HISS gives Mg2Rh (space group C2/c) a calculated bandgap of 0.00 eV.

RS-DDH+SOC predicts that Ag2SnPbBr6 (space group Cm) has a calculated bandgap of 3.31 eV.